Calculated properties

K2NaPaSe4 (P2/m) was studied in r²SCAN+rVV10, where its electron DOS effective mass equals 14 m_0, its conduction band effective density of states Nc at 300 K equals 1.4e+21 per cm³, its CB1–CB2 separation equals 0.02 eV, its hole effective mass equals 2.4 m_0, its valence-band density-of-states effective mass equals 3.4 m_0 and its effective density of states in the valence band at 300 K equals 1.6e+20 per cm³.
orthorhombic OsIn2MnO8 (Cmmm) was studied in r²SCAN+U, where its magnetic moment per atom equals 0.0 μB/atom.
Within DFT (r2SCAN), tetragonal Cu4MgLa2Si3 (P-4m2) is found to have a mean atomic volume of 18 Å³/atom.
trigonal SnP3O9 (P312) was studied in hybrid DFT (HSE06), where its calculated smallest direct gap equals 4.65 eV, its calculated E_gap with SO coupling equals 4.65 eV and its calculated minimum direct band gap with spin-orbit coupling equals 4.65 eV.
Within DFT (r2SCAN), Y4AgGa12 (Im-3m) is found to have a reflectance at 450 nm of 67 %, a reflectance at 550 nm of 66 %, a reflectance at 633 nm of 68 % and a reflectance at 650 nm of 68 %.
triclinic C6H16F2N4O2 (P1) was studied in r²SCAN+rVV10, where its elastic constant C45 equals -3.8 GPa, its elastic constant C46 equals 0.7 GPa and its elastic constant C56 equals -0.3 GPa.
Mg2VO3 (Immm) was studied in hybrid DFT (HSE06), where its calculated band gap Eg equals 3.2 eV.
NpSi3 (Pm-3m) was studied in DFT (r2SCAN), where its reflectance at 450 nm equals 56 %, its reflectance at 550 nm equals 68 %, its reflectance at 633 nm equals 71 % and its reflectance at 650 nm equals 70 %.